Simulation summary

free-standing (100) slab of polar orthorhombic (Pca21) Hf0.5Zr0.5O2 with 6 cation layers, polar along c, Hf and Zr ordered in alternate layers, after adsorption of 2 NH3 on each face of the 26 Å² cell | one-shot HSE06 on r2SCAN+rVV10 orbitals and geometries (remark: not checked against measurements; sensitive to the arrangement of H; the k-mesh can miss a band edge) | EA (bulk band edge, negative polar face) -0.50 eV